Calculated properties

CdMg3STe3 (space group Pmm2) was studied in PBE, where its density equals 3.947 g cm⁻³, its average nearest-neighbor distance equals 2.663 Å, its lattice parameter along the a axis equals 4.478 Å, its unit cell dimension b equals 9.004 Å, its lattice parameter c equals 6.263 Å and its average distance between Mg and its 4 nearest neighbours equals 2.714 Å.

ZnCdTiSnO6 (space group R3) was studied in PBEsol, where its density equals 6.323 g cm⁻³, its average nearest-neighbor distance equals 1.980 Å, its lattice parameter along the a axis equals 5.291 Å, its lattice parameter c equals 14.31 Å, its average distance between Cd and its 6 nearest neighbours equals 2.300 Å and its average distance between Zn and its 6 nearest neighbours equals 2.177 Å.